DFT results

crystal & symmetry & case & theory & remark & result \\
\hline
Sr$_3$Bi$_2$Al$_2$O$_3$ & R32, No. 155 & - & r2SCANh & - & ΔH$_f$ -2.23 eV atom⁻¹ \\
Ti2CBi2 & R-3m & (0001) surface & DFT (r2SCAN) & - & workfunction 4.10 eV \\
Y$_3$C & Immm, No. 71 & - & rev-vdW-DF2 & - & crystallographic density D$_x$ 4.63 g/cm³; E$_{compound}$ − E$_{competing}$ phases 57 meV per atom; DOS(E$_F$) 1.39 per eV per atom \\
Sc3Ti2B4C2H2 & R-3m & - & DFT (r2SCAN) & - & crystallographic density D$_x$ 3.90 g/cm³; E$_{compound}$ − E$_{competing}$ phases 39 meV per atom; E$_{coh}$ 5.94 eV atom⁻¹; DOS(E$_F$) 0.20 per eV per atom \\
MnVW$_4$Se$_{12}$ & P$\bar{6}$, No. 174 & - & hybrid DFT (HSE06) & - & calculated band gap E$_g$ 0.55 eV \\
GeV2O6 & P42/mnm & (110) surface, on: anion & r2SCAN+U & - & ΔE_H* (anion site) -1.21 eV \\
HfZn$_3$ & Pm$\bar{3}$m, No. 221 & - & DFT (r2SCAN) & - & G-modulus 40 GPa; Young's modulus of elasticity 108 GPa \\
ordered CoGa$_{0.5}$Al$_{0.5}$ & Fm$\bar{3}$m, No. 225 & H interstitial defect (H$_\text{i}$) & DFT (r2SCAN) & in a cell of 16 atoms & binding energy E$_b$ of one inserted H atom -0.96 eV; volume change on inserting one H atom 3.7 Å^3 \\
CaCdBe(SO$_4$)F$_4$ & I$\bar{4}$m2, No. 119 & gap: HSE06, wavelength: 589, thickness: 500 & r2SCAN with independent particles and HSE06's gap, at long wavelengths & - & zero-frequency IPA refractive index n(0) 1.55; Δn(ω→0) in the IPA 0.043 \\
(0001)-oriented Y$_6$WO$_{12}$ surface & R$\bar{3}$, No. 148 & - & r2SCAN+rVV10 & - & VBM depth below vacuum 6.18 eV \\
K$_2$BeSiS$_4$ & Fddd, No. 70 & - & DFT (r2SCAN) & - & ΔH$_f$ -1.28 eV atom⁻¹ \\
Hf$_4$TlC$_2$Bi$_3$ & R$\bar{3}$m, No. 166 & - & DFT (r2SCAN) & - & total magnetic moment per atom 0.00 μB per atom \\